Calculations on tetragonal CsNbMoO₆ (P4₁, No. 76) with r²SCAN, of the electrons alone, at long wavelengths yield an index of refraction of 2.152 and a birefringence δ of 0.124.

With r2SCAN, we obtain for cubic RaCaH₃ (Pm3̄m, No. 221) a density of 4.84 g/cm^3, an energy relative to competing phases of 95 meV atom⁻¹, a cohesive energy of 2.58 eV/atom and a total DOS at the Fermi energy of 0.24 per eV per atom.